Calculated properties

Crystal	Space group	Method	Mean density of states in a window of roughly ±0.2 eV centred on E_F [states/eV per atom]
Ca2MoO4	I4/mmm, No. 139	LDA	0.376